rhombohedral AlCr2YO6 in R3, R3 chemical order, 50% hetero-pairs | r2SCAN (remark: not the ground state) | magnetization M: 0.6 μ_B/atom
cubic FeRuBa2O6 in Fm-3m | r2SCAN | magnetization M: 0.8 μ_B/atom
Tl2NiCl5 in I4mm | PBEsol | magnetization M: 0.1 μ_B/atom
rhombohedral CrTlF6 in R-3 | HISS | magnetization M: 0.4 μ_B/atom
tetragonal PtCr3N in P-4m2 | HSE06 | magnetization M: 0.0 μ_B/atom
hexagonal Cu2CeAg in P63/mmc | PBEsol+SOC | magnetization M: 0.1 μ_B/atom
orthorhombic Co2Fe2Mn3 in Fmmm, +2.4% uniaxial deformation along [001] | PBEsol | magnetization M: 1.5 μ_B/atom
MnFe3PdPt5 in Pmm2, on the lattice of MnFe3PdNi5 | PBEsol (remark: doubtful) | magnetization M: 0.5 μ_B/atom
monoclinic MnTi2Se3S3 in Cm | r²SCAN+rVV10 | magnetization M: 0.3 μ_B/atom
trigonal MnCo in P3m1, +1.2% (10-10) biaxial strain | PBEsol | magnetization M: 0.6 μ_B/atom
monoclinic VLiPO5 in C2/m | r2SCAN | magnetization M: 0.1 μ_B/atom
tetragonal MnSiAl2 in I4/mmm | HSE06 | magnetization M: 0.9 μ_B/atom